| Crystal | Space group | System | Theory | Remark | Substitutional energy [eV] |
|---|---|---|---|---|---|
| Mo$_{2}$SSe$_{2}$Te | P3m1, trigonal | As$_{\mathrm{Se}}$ defect (site 1 of 2), 1 out of 8 | PBE+D3(BJ) | - | 1.30 |
| TiWAl$_{6}$ intermetallic | C2/m, monoclinic | Sn$_{\mathrm{Al}}$ defect (next to 8 Al, 1 Ti and 3 W), 1 out of 18 | PBE | - | 1.34 |
| Si2GeSn | P3m1 | Bi substituting for Ge, 1 in 9 | PBEsol | - | 1.19 |
| calcium lanthanum sulfide CaLa$_{2}$S$_{4}$ | I$\bar{4}$2d, tetragonal | Y$_{\mathrm{Ca}}$ defect, 1 out of 4 | LDA | doubtful | 0.25 |
| titanium tantalum carbide TiTaC$_{2}$ | P4/mmm, tetragonal | Hf$_{\mathrm{Ti}}$ defect, 1 out of 8 | r2SCAN | - | 0.01 |
| InGa$_{3}$Se$_{2}$S$_{2}$ | P3m1, trigonal | Pb$_{\mathrm{In}}$ defect, 1 out of 4 | PBE+D3(BJ) | - | 1.57 |
| A15 Nb$_{3}$Pb | Pm$\bar{3}$n, cubic | Al$_{\mathrm{Pb}}$ defect, 1 out of 8 | r2SCAN | - | -1.04 |
| strontium gold arsenide SrAuAs | Cmcm, orthorhombic | Sn$_{\mathrm{As}}$ defect, +3% biaxial strain in the (10$\bar{1}$0) plane (indexed on the ordered cell), 1 in 8 | PBE | - | 0.67 |
| MoGeSi | I4mm, tetragonal | Nb$_{\mathrm{Mo}}$ defect, 1 out of 9 | SevenNet-0 (machine-learned potential) | - | 0.12 |
| Si$_{8}$C$_{5}$Ge$_{3}$ | P$\bar{4}$, tetragonal | Sb$_{\mathrm{Ge}}$ defect (site 1 of 2), 1 out of 6 | LDA | doubtful: it includes the strain energy of another functional's geometry | 1.51 |
| Sn$_{2}$CdSeTe$_{2}$ | P3m1, trigonal | P$_{\mathrm{Se}}$ defect, 1 out of 4 | PET-MAD-S 1.6 (machine-learned potential) | - | 1.24 |
| Ga$_{2}$Al$_{2}$N$_{2}$AsP | P2, monoclinic | C$_{\mathrm{P}}$ defect, 1 out of 4 | PBE | - | 1.51 |
| β-Ge3N4 | P63/m | O substituting for N (site 2 of 2), 1 in 16 | PBE | - | -0.78 |
| indium aluminum phosphide InAl$_{2}$P$_{3}$ | P3m1, trigonal | Sn$_{\mathrm{Al}}$ defect (site 1 of 2), 1 out of 8 | WC | doubtful: it includes the strain energy of another functional's geometry | 1.81 |
| CsKAgScCl$_{6}$ | F$\bar{4}$3m, cubic | Hg$_{\mathrm{Ag}}$ defect, 1 out of 4 | r2SCAN | doubtful | 1.33 |
| Sc$_{2}$Ge$_{2}$Te$_{5}$ | P$\bar{3}$m1, trigonal | P$_{\mathrm{Te}}$ defect (next to 6 Ge), 1 out of 20 | rev-vdW-DF2 | - | 0.57 |
| C14 ZrAl2 | P63/mmc | Si substituting for Al (site 1 of 2), 1 in 24 | r2SCAN | - | 0.28 |
| InAlAsSb | R3m, rhombohedral | Ga$_{\mathrm{Al}}$ defect, 1 out of 7 | PBEsol | - | 0.21 |
| ZrN | I4/mmm | Mo substituting for Zr, under -0.75% of biaxial strain in the (001) plane, 1 in 16 | PBE | - | 3.13 |
| TaWMo2Se8 | P3m1 | Bi substituting for Se (site 5 of 8), 1 in 24 | PBE | doubtful: it includes the strain energy of another functional's geometry | 2.16 |
| SiC | Cmc2$_{1}$, orthorhombic | B$_{\mathrm{C}}$ defect (site 1 of 2), +2% biaxial strain in the (11$\bar{2}$0) plane, 1/16 doping | PBEsol+D3 | doubtful: it includes the strain energy of another functional's geometry | 1.86 |
| barium strontium platinum arsenide BaSrPt$_{2}$As$_{2}$ | P$\bar{3}$m1, trigonal | Lu$_{\mathrm{Ba}}$ defect, 1 out of 4 | PBEsol | - | 0.35 |
| copper gallium telluride CuGaTe$_{2}$ | R3m, rhombohedral | Mg$_{\mathrm{Cu}}$ defect, 1 out of 7 | PBE | doubtful: it includes the strain energy of another functional's geometry | -0.95 |
| Sc2AlInN4 | P2/m | Ti substituting for Al, 1 in 4 | PBEsol | - | -0.96 |
| ordered Si$_{0.5}$Ge$_{0.375}$Sn$_{0.125}$ | P3m1, trigonal | Pb$_{\mathrm{Sn}}$ defect, 1 out of 4 | MACE-MPA-0 (machine-learned potential) | - | 0.75 |
| ordered Sn$_{0.25}$Ge$_{0.375}$Si$_{0.375}$ | P1, triclinic | Bi$_{\mathrm{Sn}}$ defect (next to 3 Si and 1 Sn), 1 out of 8 | PBE | doubtful | 0.87 |
| scandium indium oxide ScIn$_{3}$O$_{6}$ | R3, rhombohedral | Zn$_{\mathrm{In}}$ defect (site 3 of 3), 1 out of 12 | PBE | doubtful: it includes the strain energy of another functional's geometry | 2.08 |
| ordered Al$_{0.75}$Ga$_{0.25}$As | P$\bar{4}$3m, cubic | Be$_{\mathrm{Ga}}$ defect, 1 out of 4 | PET-MAD-S 1.6+D3(BJ) (machine-learned potential) | - | 0.62 |
| ordered Hf$_{0.5}$Ti$_{0.5}$Si | Pmn2$_{1}$, orthorhombic | As$_{\mathrm{Si}}$ defect (next to 3 Hf, 2 Si and 4 Ti), 1 out of 16 | r2SCAN | - | 0.31 |
| AsBa₂Br₂K | Amm2 | substitutional lutetium impurity at the barium site, 1 in every 8 substituted | PBEsol | doubtful: it includes the strain energy of another functional's geometry | 1.35 |
| platinum palladium silicide Pt$_{5}$PdSi$_{3}$ | C2, monoclinic | Co$_{\mathrm{Pd}}$ defect, 1 out of 4 | PET-OMat-S (machine-learned potential) | - | 0.43 |
| MoSi$_{3}$C$_{4}$ | Cm, monoclinic | Ga$_{\mathrm{Si}}$ defect (site 5 of 6), 1 out of 12 | MACE-MPA-0 (machine-learned potential) | - | 1.25 |